Calculated properties

GGA-PBEsol run on trigonal Ta4CN3 (space group P-3m1) finished: volume per atom = 10.7 Å3/atom
r2SCAN meta-GGA run on Ba3SiTe4Br2 (space group Cmc21) finished: volume per atom = 40.9 Å3/atom